1. Ag4In (space group R-3m), (10-11) surface, 7.7 Å film: r2SCAN+D3(BJ) (remark: doubtful: it includes the strain energy of another functional's geometry) γ_surf 0.99 J/m²
2. Ra2ZrO4 (space group I4/mmm), (100) surface, 10.5 Å film: r2SCAN+rVV10 γ_surf 1.14 J/m²